amorphous InGaZnO4, Ga atom (bonded to 4 O; to 5 O without the defect; 2.14 Å from the defect) at an O vacancy holding one H (charge -1; as H on metal; the missing O was bonded to 1 In, 1 Ga and 1 Zn; nearest metals In at 1.8 Å, Zn at 1.9 Å, Ga at 2.1 Å, In at 2.7 Å and In at 3.5 Å) / r2SCAN meta-GGA (remark: such values missed their lab check; a learned potential made the glass; it may ionize in a larger cell; metals trap two of the electrons, and in HSE06 such forms are almost never as stable as charge +1) / quadrupole coupling C_Q of ⁷¹Ga: 29.4 MHz / field-gradient asymmetry η: 0.84